Computed values

Calculations on Rb4RhO4 (I4/m, no. 87) with DFT-r2SCAN yield a hole mass (in the ab plane) of 32 m_e. With DFT-r2SCAN, we obtain for SrTaRh2 (P4/mmm, no. 123) an energy of formation of -0.39 eV per atom. With DFT-r2SCAN, we obtain for AgSnTeO6 (C2/c, no. 15) an elastic constant (C11) of 249 GPa, an elastic constant (C12) of 123 GPa, an elastic constant (C13) of 55.3 GPa, an elastic constant (C22) of 212 GPa, an elastic constant (C23) of 38.0 GPa and an elastic constant (C33) of 104 GPa. With DFT-r2SCAN, we obtain for Rb3Ca(PO4)2 (C2/m) an energy of formation of -2.53 eV per atom. With DFT-r2SCAN, we obtain for V2Ni2Ga (Cmmm, no. 65) a log moment slope with log volume of 5.53 and a hydrostatic bulk modulus of 166 GPa. Calculations on Mn4Co3Pt (Pmmm) with DFT-r2SCAN yield a mean Bader charge (Mn) of 0.61 e, a mean Bader charge (Co) of -0.40 e and a mean Bader charge (Pt) of -1.24 e. Calculations on MgZr2Ni (P4mm, no. 99) with DFT-r2SCAN yield a quadrupole coupling size (Ni) of 5.18 MHz and a highest NQR line (Ni) of 2.59 MHz. Calculations on norsethite BaMg(CO3)2 (R-3c, no. 167) with DFT-r2SCAN yield a r2SCAN gap without the coupling of 4.98 eV. With DFT-r2SCAN, we obtain for Ta2S3 (P6322, no. 182) an electrons per atom (filled shells, Ta 5d) of 4.0, an electrons per atom (filled shells, S 3p) of 4.4 and a band centre from the valence band top (filled shells, S 3p) of -5.05 eV. Calculations on Mg2Ni2Al (C2/c, no. 15) with DFT-r2SCAN yield an interband ε2 (0.5 eV) of 115, an interband ε2 (0.75 eV) of 64, an interband ε2 (1 eV) of 36, an interband ε2 (1.25 eV) of 28, an interband ε2 (1.5 eV) of 28 and an interband ε2 (2 eV) of 17. With DFT-r2SCAN, we obtain for Mg2PdAg (P4/mmm, no. 123) a shear modulus of 31.7 GPa, a Young's modulus of 84.6 GPa, a Poisson ratio of 0.34, a density of 6.49 g/cm³, a hydrostatic bulk modulus of 86.2 GPa and a universal anisotropy index of 3.1. With DFT-r2SCAN, we obtain for CuNi5S8 (F-43m, no. 216) a reflectance (450 nm) of 49 %, a reflectance (550 nm) of 49 %, a reflectance (633 nm) of 54 % and a reflectance (650 nm) of 55 %.